scalar-relativistic CCSD(T) predicts that an isolated Ca⁰–Xe⁰ atom pair (lowest-energy state found, zero impact parameter, as a function of c.m. collision energy) (remark: not checked against measurements) has a r_min(E = 1000 eV) of 0.611 Å and a r_min(E = 3000 eV) of 0.4193 Å.
optB88-vdW//rev-vdW-DF2 predicts that SiCl on Ni/Si-terminated NiSi(111) with 3.5 preadsorbed Cl atoms/nm² (surface cell area 1.16 nm²) (remark: the same calculation in rev-vdW-DF2 missed its lab check on clean surfaces) has an E_form (ref. SiH₄(g), HCl(g), H₂(g)) of -1.49 eV and an adsorption energy difference from the bare surface (positive if weaker) of 0.27 eV.
r2SCAN+rVV10 predicts that bis(ethylcyclopentadienyl)ruthenium adsorbed on a full inhibitor layer of trimethoxy(propyl)silane (bound by Si(nPr)(OMe)3 + H* → SiC5H13O2* + CH4O; 2.0 per nm²) on amorphous WO3 with 4.1 OH per nm² (a model of tungsten's native oxide) (1.46 nm² cell) (remark: not checked against measurements; one patch of a glass that a learned potential made) has an energy of molecular adsorption, with negative values meaning bound of -0.78 eV.
r2SCAN+rVV10 gives one He atom in amorphous SiO2 with one OH group to six Si (modelled as Si36O75H6) (at one cell's bottleneck, centred 2.49 Å from the nearest atom of the undisturbed glass, closest contact He to O 2.55 Å) (remark: the glass is a bond-switching model) a hop distance over the barrier of 3.5 Å, a largest net host-atom displacement for the hop across the barrier of 0.1 Å, a single-jump Ea from the less stable side (coarser settings) of 0.05 eV and an ETS − E(deeper site) for that single hop at coarser settings of 0.10 eV.
rev-vdW-DF2//r2SCAN+rVV10 gives the etch step (*Ge)2(*GeH)SiF + HF(g) + H2O(g) → (*Ge)(*GeH)SiF2 + *GeH + H2O(g) (HF breaking the Si-Ge back bond, with H2O as the proton's relay; Ge in place of three of the site's Si neighbours) on Si(100)-(2×1), with one H on each dimer atom (1.18 nm² cell) (remark: not checked against measurements) a co-adsorption energy of both molecules before reaction (negative if bound) of -0.78 eV, an E_rxn, isolated reactants to isolated products of -0.63 eV, an energy of the adsorbed product state with respect to the separated reactants of -0.92 eV and a desorption energy of the volatile product of 0.29 eV.
HSE06 on r2SCAN geometries gives an O atom (bonded to 1 In and 2 Zn; 3.30 Å from the defect) at an O vacancy (charge 0; the missing O was bonded to 3 In and 1 Ga; nearest metals In at 1.6 Å, In at 2.2 Å, In at 2.5 Å, Ga at 2.6 Å and Zn at 3.4 Å) in low-density amorphous InGaZnO₄ (4.75 g/cm³) (remark: such values missed their lab check; a learned potential made the glass) an electric quadrupole coupling constant C_Q of the O-17 nucleus of 5.15 MHz.
ωB97M-V/C-PCM//B3LYP-D4 gives the wet-etch step in which HF in water breaks the Ge-Sn bond of the GeSn cluster model GeF₃-SnH₃ (3 extra explicit H2O, [etchant] = 1 M, associative pathway) (remark: this method missed its lab check) a reactant-complex free energy at 25 °C, referenced to the free reactants of 37.7 kJ/mol, a G_rel of the 1st intermediate (adduct, T = 25 °C, referenced to separated reactants) of 28.0 kJ/mol, a ΔG(separated reactants → TS2) for Ge–F bond formation with transfer of H at 25 °C of 69.3 kJ/mol, a ΔG(IM2) relative to isolated reactants (adduct, T = 25 °C) of 57.7 kJ/mol, a ΔG(TS3, Ge–Sn cleavage) vs. separated reactants at 25 °C of 189.2 kJ/mol and a Gibbs energy at 25 °C of the third reaction intermediate (bond broken, new group bonded to the center) minus that of the separated reactants of 181.1 kJ/mol.
PBE0-D3(BJ)//ωB97X-D3(BJ) gives the reactant complex of the gas-phase abstraction Mo(PhEt)2 + H → Mo(cyclo[C(CHCH3)CHCHCHCHCH])(PhEt) + H2 (doublet; PhEt: ethylbenzene) (remark: not checked against measurements) a ΔH_298 with respect to the isolated reactants of -2.0 kJ/mol.